{"formula": "gaseous Ir(MeCp)(CO)⁺", "case": "doublet, cation of: carbonyl(methylcyclopentadienyl)iridium", "xc": "ωB97X-D3(BJ)", "Hirshfeld charge on Ir [e]": 0.33, "Hirshfeld charge on the MeCp ligand [e]": 0.54, "total Hirshfeld charge of the carbon monoxide ligand [e]": 0.13, "Hirshfeld ρs(Ir)": 0.61, "Hirshfeld-partitioned spin population of the methylcyclopentadienide ligand": 0.27, "spin population (Hirshfeld) of coordinated CO": 0.12}
{"formula": "gaseous IrI2⁻", "case": "triplet, anion of: iridium diiodide", "xc": "ωB97X-D3(BJ)", "Hirshfeld charge on Ir [e]": -0.21, "Hirshfeld charge on each I atom [e]": -0.40, "Hirshfeld ρs(Ir)": 1.80, "Hirshfeld spin on each I": 0.10}
{"formula": "gaseous IrF5⁻", "case": "doublet, anion of: iridium pentafluoride", "xc": "ωB97X-D3(BJ)", "Hirshfeld charge on Ir [e]": 0.54, "Hirshfeld q_min(F) [e]": -0.32, "highest q_Hirshfeld among the F atoms [e]": -0.25, "Hirshfeld ρs(Ir)": 0.76, "lowest Hirshfeld atomic spin density among the F atoms": -0.01, "most positive spin population of an individual fluorine atom from Hirshfeld analysis": 0.06}
{"formula": "gaseous IrH2F", "case": "name: fluorodihydridoiridium", "xc": "ωB97X-D3(BJ)", "Hirshfeld charge on Ir [e]": 0.26, "Hirshfeld charge on each H atom [e]": -0.01, "Hirshfeld charge on F [e]": -0.24}
{"formula": "gaseous IrHF⁻", "case": "triplet, anion of: fluorohydridoiridium", "xc": "ωB97X-D3(BJ)", "Hirshfeld charge on Ir [e]": -0.38, "Hirshfeld charge on H [e]": -0.19, "Hirshfeld charge on F [e]": -0.43, "Hirshfeld ρs(Ir)": 1.90, "Hirshfeld ρs(H)": 0.02, "Hirshfeld ρs(F)": 0.08}
{"formula": "gaseous Ir(allyl)(CO)3", "case": "name: (allyl)tricarbonyliridium", "xc": "ωB97X-D3(BJ)", "Hirshfeld charge on Ir [e]": 0.07, "Hirshfeld charge on the C3H5 (allyl) ligand [e]": -0.05, "lowest CO ligand charge (Hirshfeld) [e]": -0.01, "most positive Hirshfeld fragment charge of any coordinated CO [e]": 0.00}
{"formula": "gaseous IrOF⁺", "case": "doublet, cation of: fluorooxoiridium", "xc": "ωB97X-D3(BJ)", "Hirshfeld charge on Ir [e]": 0.99, "Hirshfeld charge on O [e]": 0.06, "Hirshfeld charge on F [e]": -0.04, "Hirshfeld ρs(Ir)": 0.92, "Hirshfeld ρs(O)": 0.07, "Hirshfeld ρs(F)": 0.01}
{"formula": "gaseous IrH2Cl2⁺", "case": "triplet, cation of: dichlorodihydridoiridium", "xc": "ωB97X-D3(BJ)", "Hirshfeld charge on Ir [e]": 0.52, "Hirshfeld charge on each H atom [e]": 0.10, "Hirshfeld charge on each Cl atom [e]": 0.14, "Hirshfeld ρs(Ir)": 1.09, "Hirshfeld spin on each H": -0.01, "Hirshfeld spin on each Cl": 0.46}
{"formula": "gaseous IrH(CO)⁻", "case": "doublet, anion of: carbonylhydridoiridium", "xc": "ωB97X-D3(BJ)", "Hirshfeld charge on Ir [e]": -0.40, "Hirshfeld charge on H [e]": -0.25, "total Hirshfeld charge of the carbon monoxide ligand [e]": -0.35, "Hirshfeld ρs(Ir)": 1.06, "Hirshfeld ρs(H)": 0.00, "spin population (Hirshfeld) of coordinated CO": -0.07}
{"formula": "gaseous IrCl3Br⁻", "case": "triplet, anion of: bromotrichloroiridium", "xc": "ωB97X-D3(BJ)", "Hirshfeld charge on Ir [e]": 0.17, "Hirshfeld charge on each Cl atom [e]": -0.29, "Hirshfeld charge on Br [e]": -0.28, "Hirshfeld ρs(Ir)": 1.52, "Hirshfeld spin on each Cl": 0.12, "Hirshfeld ρs(Br)": 0.12}
{"formula": "gaseous IrO2Br2", "case": "name: dibromodioxoiridium", "xc": "ωB97X-D3(BJ)", "Hirshfeld charge on Ir [e]": 0.55, "Hirshfeld charge on each O atom [e]": -0.22, "Hirshfeld charge on each Br atom [e]": -0.06, "Hirshfeld ρs(Ir)": 0.37, "Hirshfeld spin on each O": 0.36, "Hirshfeld spin on each Br": -0.05}
{"formula": "gaseous Ir(Me-amd)(C2H4)⁺", "case": "doublet, cation of: (N,N'-dimethylacetamidinato)(ethylene)iridium", "xc": "ωB97X-D3(BJ)", "Hirshfeld charge on Ir [e]": 0.39, "Hirshfeld charge on the N,N'-dimethylacetamidinato ligand [e]": 0.48, "Hirshfeld fragment charge q(C2H4) [e]": 0.13, "Hirshfeld ρs(Ir)": 0.67, "Hirshfeld spin population on the N,N'-dimethylacetamidinato ligand": 0.33, "Hirshfeld spin population on the ethylene ligand": 0.00}
{"formula": "gaseous Ir(iPr-amd)(CO)", "case": "name: carbonyl(N,N'-diisopropylacetamidinato)iridium", "xc": "ωB97X-D3(BJ)", "Hirshfeld charge on Ir [e]": 0.06, "Hirshfeld charge on the N,N'-diisopropylacetamidinato ligand [e]": 0.05, "total Hirshfeld charge of the carbon monoxide ligand [e]": -0.11}
{"formula": "gaseous Ir(MeCp)(CO)2⁺", "case": "doublet, cation of: dicarbonyl(methylcyclopentadienyl)iridium", "xc": "ωB97X-D3(BJ)", "Hirshfeld charge on Ir [e]": 0.21, "Hirshfeld charge on the MeCp ligand [e]": 0.50, "Hirshfeld charge on each CO ligand [e]": 0.14, "Hirshfeld ρs(Ir)": 0.50, "Hirshfeld-partitioned spin population of the methylcyclopentadienide ligand": 0.31, "Hirshfeld spin population per carbonyl ligand": 0.09}
{"formula": "gaseous Ir(CO)3", "case": "name: tricarbonyliridium", "xc": "ωB97X-D3(BJ)", "Hirshfeld charge on Ir [e]": -0.03, "lowest CO ligand charge (Hirshfeld) [e]": 0.00, "most positive Hirshfeld fragment charge of any coordinated CO [e]": 0.02, "Hirshfeld ρs(Ir)": 0.59, "minimum Hirshfeld spin population on a single CO ligand": 0.05, "highest spin population of a single coordinated CO from Hirshfeld analysis": 0.18}
{"formula": "gaseous IrMe2⁺", "case": "triplet, cation of: dimethyliridium", "xc": "ωB97X-D3(BJ)", "Hirshfeld charge on Ir [e]": 0.70, "Hirshfeld partial charge on each Me ligand [e]": 0.15, "Hirshfeld ρs(Ir)": 1.90, "Hirshfeld spin population per CH3 ligand": 0.05}
{"formula": "gaseous IrCl(CO)⁻", "case": "doublet, anion of: carbonylchloroiridium", "xc": "ωB97X-D3(BJ)", "Hirshfeld charge on Ir [e]": -0.23, "Hirshfeld charge on Cl [e]": -0.45, "total Hirshfeld charge of the carbon monoxide ligand [e]": -0.32, "Hirshfeld ρs(Ir)": 1.05, "Hirshfeld ρs(Cl)": 0.01, "spin population (Hirshfeld) of coordinated CO": -0.06}
{"formula": "gaseous IrO2", "case": "name: iridium dioxide", "xc": "ωB97X-D3(BJ)", "Hirshfeld charge on Ir [e]": 0.52, "Hirshfeld charge on each O atom [e]": -0.26, "Hirshfeld ρs(Ir)": 0.93, "Hirshfeld spin on each O": 0.03}
{"formula": "gaseous IrCl(CO)3", "case": "name: tricarbonylchloroiridium", "xc": "ωB97X-D3(BJ)", "Hirshfeld charge on Ir [e]": 0.03, "Hirshfeld charge on Cl [e]": -0.27, "lowest CO ligand charge (Hirshfeld) [e]": 0.00, "most positive Hirshfeld fragment charge of any coordinated CO [e]": 0.12}
{"formula": "gaseous Ir(MeCp)(cod)⁻", "case": "doublet, anion of: (1,5-cyclooctadiene)(methylcyclopentadienyl)iridium", "xc": "ωB97X-D3(BJ)", "remark": "the ion is at best metastable", "Hirshfeld charge on Ir [e]": 0.18, "Hirshfeld charge on the MeCp ligand [e]": -0.54, "Hirshfeld charge on the 1,5-cyclooctadiene ligand [e]": -0.64, "Hirshfeld ρs(Ir)": 0.57, "Hirshfeld-partitioned spin population of the methylcyclopentadienide ligand": 0.27, "Hirshfeld spin population on the 1,5-cyclooctadiene ligand": 0.17}
{"formula": "gaseous IrI(CO)3⁻", "case": "doublet, anion of: tricarbonyliodoiridium", "xc": "ωB97X-D3(BJ)", "Hirshfeld charge on Ir [e]": -0.12, "Hirshfeld charge on I [e]": -0.40, "Hirshfeld charge on each CO ligand [e]": -0.16, "Hirshfeld ρs(Ir)": 0.31, "Hirshfeld ρs(I)": 0.10, "minimum Hirshfeld spin population on a single CO ligand": 0.18}
{"formula": "gaseous IrCp⁺", "case": "doublet, cation of: (cyclopentadienyl)iridium", "xc": "ωB97X-D3(BJ)", "Hirshfeld charge on Ir [e]": 0.52, "sum of Hirshfeld atomic charges over the C5H5 ligand [e]": 0.48, "Hirshfeld ρs(Ir)": 0.74, "cyclopentadienyl ligand spin population from Hirshfeld analysis": 0.26}
{"formula": "gaseous IrHCl3⁺", "case": "singlet, cation of: trichlorohydridoiridium", "xc": "ωB97X-D3(BJ)", "Hirshfeld charge on Ir [e]": 0.49, "Hirshfeld charge on H [e]": 0.10, "Hirshfeld charge on each Cl atom [e]": 0.14}
{"formula": "gaseous IrF3(NH2)", "case": "name: amidotrifluoroiridium", "xc": "ωB97X-D3(BJ)", "Hirshfeld charge on Ir [e]": 0.55, "Hirshfeld q_min(F) [e]": -0.25, "highest q_Hirshfeld among the F atoms [e]": -0.19, "Hirshfeld partial charge on the amido ligand [e]": 0.08, "Hirshfeld ρs(Ir)": 1.96, "lowest Hirshfeld atomic spin density among the F atoms": 0.16}
{"formula": "gaseous Ir(PH3)⁻", "case": "triplet, anion of: (phosphine)iridium", "xc": "ωB97X-D3(BJ)", "remark": "a ground state's spin is unsure", "Hirshfeld charge on Ir [e]": -0.80, "Hirshfeld (stockholder) charge on the phosphane ligand [e]": -0.20, "Hirshfeld ρs(Ir)": 1.91, "Hirshfeld spin population on the PH₃ ligand": 0.09}
{"formula": "gaseous IrCp(CO)(PH3)⁻", "case": "doublet, anion of: carbonyl(cyclopentadienyl)(phosphine)iridium", "xc": "ωB97X-D3(BJ)", "remark": "the ion is at best metastable", "Hirshfeld charge on Ir [e]": -0.10, "sum of Hirshfeld atomic charges over the C5H5 ligand [e]": -0.53, "total Hirshfeld charge of the carbon monoxide ligand [e]": -0.32, "Hirshfeld (stockholder) charge on the phosphane ligand [e]": -0.05, "Hirshfeld ρs(Ir)": 0.48, "cyclopentadienyl ligand spin population from Hirshfeld analysis": 0.22}
{"formula": "gaseous IrH(PF3)3", "case": "name: hydridotris(trifluorophosphine)iridium", "xc": "ωB97X-D3(BJ)", "Hirshfeld charge on Ir [e]": -0.23, "Hirshfeld charge on H [e]": -0.06, "least positive Hirshfeld charge on one trifluorophosphine ligand [e]": 0.06, "most positive Hirshfeld charge on one trifluorophosphine ligand [e]": 0.12}
{"formula": "gaseous IrCp(CNMe)⁻", "case": "doublet, anion of: (cyclopentadienyl)(methyl isocyanide)iridium", "xc": "ωB97X-D3(BJ)", "Hirshfeld charge on Ir [e]": -0.12, "sum of Hirshfeld atomic charges over the C5H5 ligand [e]": -0.45, "Hirshfeld charge on the methyl isocyanide ligand [e]": -0.43, "Hirshfeld ρs(Ir)": 0.70, "cyclopentadienyl ligand spin population from Hirshfeld analysis": 0.16, "Hirshfeld spin population on the methyl isocyanide ligand": 0.14}
{"formula": "gaseous IrCp⁻", "case": "quartet, anion of: (cyclopentadienyl)iridium", "xc": "ωB97X-D3(BJ)", "Hirshfeld charge on Ir [e]": -0.45, "sum of Hirshfeld atomic charges over the C5H5 ligand [e]": -0.55, "Hirshfeld ρs(Ir)": 2.54, "cyclopentadienyl ligand spin population from Hirshfeld analysis": 0.47}
{"formula": "gaseous Ir(O2CH)⁻", "case": "doublet, rearranged, anion of: (formato)iridium", "xc": "ωB97X-D3(BJ)", "remark": "a ground state's spin is unsure", "Hirshfeld charge on Ir [e]": -0.46, "Hirshfeld ρs(Ir)": 1.00}
{"formula": "gaseous IrO2(OH)⁻", "case": "doublet, anion of: hydroxodioxoiridium", "xc": "ωB97X-D3(BJ)", "Hirshfeld charge on Ir [e]": 0.17, "Hirshfeld partial charge of each terminal O ligand at the Ir center [e]": -0.45, "hydroxo ligand Hirshfeld charge q(OH) [e]": -0.26, "Hirshfeld ρs(Ir)": 0.55, "Hirshfeld atomic spin population of each lone oxygen atom on the central iridium": 0.23, "Hirshfeld spin on the coordinated OH group": -0.01}
{"formula": "gaseous Ir(cod)⁻", "case": "triplet, anion of: (1,5-cyclooctadiene)iridium", "xc": "ωB97X-D3(BJ)", "Hirshfeld charge on Ir [e]": -0.35, "Hirshfeld charge on the 1,5-cyclooctadiene ligand [e]": -0.65, "Hirshfeld ρs(Ir)": 1.63, "Hirshfeld spin population on the 1,5-cyclooctadiene ligand": 0.37}